Q: What does r2SCAN-L give for RuTi3Zn2 [I4/mmm, #139] (I4/mmm-type order, 67% pairs of dissimilar atoms) (remark: doubtful: it includes the strain energy of another functional's geometry)?
A: The energy per atom referenced to the P4/mmm atomic arrangement is 42.99 meV atom⁻¹.

Task: estimate the SG4 result for ScAgZn6 [Amm2] (remark: doubtful: it includes the strain energy of another functional's geometry).
Answer: energy per atom referenced to the P4/mmm atomic arrangement 34.88 meV atom⁻¹

Q: What does PBEsol give for ordered PbSe0.5Te0.5 [Fd-3m, #227]?
A: The energy per atom referenced to the P4/mmm atomic arrangement is -28.47 meV atom⁻¹.

Task: estimate the MACE-MPA-0 (machine-learned potential) result for Ta4CrFe3 [I4/mmm] (I4/mmm order with 42% unlike pairs).
Answer: energy per atom referenced to the P4/mmm atomic arrangement -12.63 meV atom⁻¹

Task: estimate the PET-MAD-S 1.6 (machine-learned potential) result for Cu3IrSc4 [I4/mmm, #139] (I4/mmm-type order, 42% pairs of dissimilar atoms).
Answer: energy per atom referenced to the P4/mmm atomic arrangement 0.221 meV atom⁻¹

Task: estimate the PBEsol+SOC result for AsHfMn2P [P4/nmm, #129] (remark: doubtful: it includes the strain energy of another functional's geometry).
Answer: energy per atom referenced to the P4/mmm atomic arrangement 20.68 meV atom⁻¹

Task: estimate the BEEF-vdW result for Co3FeTi4 [I4/mmm, #139] (I4/mmm-type order, 50% pairs of dissimilar atoms) (remark: doubtful: it includes the strain energy of another functional's geometry).
Answer: energy per atom referenced to the P4/mmm atomic arrangement -0.291 meV atom⁻¹

Q: What does PET-MAD-S 1.6 (machine-learned potential) give for Al3MgRh4 [Cmmm, #65]?
A: The energy per atom referenced to the P4/mmm atomic arrangement is -0.297 meV atom⁻¹.

Task: estimate the WC result for ordered Ta1.5Nb0.5Mo [I4/mmm, #139] (I4/mmm-type order, 56% pairs of dissimilar atoms) (remark: doubtful: it includes the strain energy of another functional's geometry).
Answer: energy per atom referenced to the P4/mmm atomic arrangement 8.225 meV atom⁻¹

Task: estimate the BEEF-vdW result for AgGa6Sn [Cmmm] (Cmmm order) (remark: doubtful: it includes the strain energy of another functional's geometry).
Answer: energy per atom referenced to the P4/mmm atomic arrangement 1.297 meV atom⁻¹

Q: What does PBEsol give for In3Rh2Ru [I4/mmm, #139] (I4/mmm-type order, 67% pairs of dissimilar atoms)?
A: The energy per atom referenced to the P4/mmm atomic arrangement is -6.620 meV atom⁻¹.

Task: estimate the r2SCAN result for Sc4Ru3Pd [I4/mmm] (remark: doubtful).
Answer: energy per atom referenced to the P4/mmm atomic arrangement 0.143 meV atom⁻¹